First-principles data

r2SCAN+rVV10 predicts that the reaction [C4H10O2Si]H* + Ru(EtCp)2 → [C4H10O2Si]Ru(EtCp)* + EtCpH (Ru(EtCp)2 = bis(ethylcyclopentadienyl)ruthenium) at a full inhibitor layer of butyltrihydroxysilane (bound by Si(nBu)(OH)3 + H* → SiC4H11O2* + H2O; 2.8 per nm²), less one molecule per cell, on amorphous SiO2 with 4.1 OH per nm² (1.45 nm² cell) (remark: an unconfirmed saddle; one patch of a glass that a learned potential made; the slab has a lower form) has a H–C distance between the reacting atoms in the transition state of 1.37 Å, a Ru–O distance between the reacting atoms in the transition state of 2.21 Å, an O–H distance between the reacting atoms in the transition state of 1.22 Å, a reacting Ru-C distance at the transition state, shortest of 5 of 2.25 Å and a longest reacting Ru–C bond distance in the transition-state structure, of 5 of 3.06 Å.